* In-Ga-O in the amorphous phase (In:Ga at. ratio 1:2), Ga atom (bonded to 4 O; to 5 O without the defect; 2.52 Å from the defect) at an O vacancy holding one H (charge +1; as H on metal; the missing O was bonded to 1 In and 2 Ga; nearest metals Ga at 1.9 Å, In at 2.3 Å, Ga at 2.5 Å, Ga at 2.8 Å and Ga at 3.5 Å): DFT (r2SCAN) (remark: such values missed their lab check; a learned potential made the glass) quadrupole coupling C_Q of ⁷¹Ga 31.6 MHz, field-gradient asymmetry η 0.33
* Ga-Zn-O in the amorphous phase (Ga:Zn at. ratio 1:1), Ga atom (bonded to 4 O; 3.61 Å from the defect) at an O vacancy holding one H (charge +1; as H on metal; the missing O was bonded to 2 Ga and 1 Zn; nearest metals Ga at 1.8 Å, Ga at 2.7 Å, Zn at 3.0 Å, Zn at 3.5 Å and Ga at 3.6 Å): DFT (r2SCAN) (remark: such values missed their lab check; a learned potential made the glass) quadrupole coupling C_Q of ⁷¹Ga 19.7 MHz, field-gradient asymmetry η 0.55
* Ga-Zn-O in the amorphous phase (Ga:Zn at. ratio 5:1), Ga atom (bonded to 4 O at 1.83 to 1.87 Å) (the highest in coupling of 3 such), defect-free quenched configuration #4: DFT (r2SCAN) (remark: such values missed their lab check; a learned potential made the glass) quadrupole coupling C_Q of ⁷¹Ga 14.7 MHz, field-gradient asymmetry η 0.13
* Ga₂O₃ with an amorphous structure, Ga atom (bonded to 4 O at 1.84 to 1.96 Å), defect-free quenched configuration #5: DFT (r2SCAN) (remark: such values missed their lab check; a learned potential made the glass) quadrupole coupling C_Q of ⁷¹Ga 16.3 MHz, field-gradient asymmetry η 0.46
* In-Ga-O in the amorphous phase (In:Ga at. ratio 1:5), Ga atom (bonded to 5 O; 3.76 Å from the defect) at an O vacancy holding one H (charge -1; as H on metal; the missing O was bonded to 3 Ga; nearest metals Ga at 1.7 Å, Ga at 1.8 Å, Ga at 2.2 Å, In at 3.2 Å and Ga at 3.4 Å): DFT (r2SCAN) (remark: such values missed their lab check; a learned potential made the glass; metals trap two of the electrons, and in HSE06 such forms are almost never as stable as charge +1) quadrupole coupling C_Q of ⁷¹Ga -18.8 MHz, field-gradient asymmetry η 0.49
* amorphous In-Ga-Zn oxide (In:Ga:Zn = 3:2:1), Ga atom (neighbours O at 1.79, 1.83 and 1.90 Å; H at 1.68 Å; nearest metal Ga at 2.89 Å; 1.68 Å from the defect) at an O vacancy holding one H (charge +1; as H on metal; the missing O was bonded to 2 In and 2 Ga; nearest metals Ga at 1.8 Å, Ga at 2.1 Å, In at 2.5 Å, In at 2.6 Å and In at 3.6 Å): LAK on r²SCAN geometries (remark: such values missed their lab check; a learned potential made the glass) quadrupole coupling C_Q of ⁷¹Ga -25.6 MHz, field-gradient asymmetry η 0.53
* a-InGaZnO (In:Ga:Zn = 2:3:1), Ga atom (bonded to 5 O at 1.85 to 1.99 Å), defect-free quenched configuration #4: DFT (r2SCAN) (remark: such values missed their lab check; a learned potential made the glass; the sign means little, as η is near 1) quadrupole coupling C_Q of ⁷¹Ga -7.1 MHz, field-gradient asymmetry η 0.92
* low-density a-InGaZnO₄ model with ρ = 5.53 g·cm⁻³, Ga atom (bonded to 4 O; 3.24 Å from the defect) at interstitial H (charge -1; as H on metal; nearest metals Ga at 1.5 Å, Ga at 2.7 Å, Ga at 2.8 Å, Ga at 3.2 Å and Zn at 3.3 Å): LAK on r²SCAN geometries (remark: such values missed their lab check; a learned potential made the glass; usually not the lowest form at this charge; includes a lasting rearrangement of the glass) quadrupole coupling C_Q of ⁷¹Ga 16.8 MHz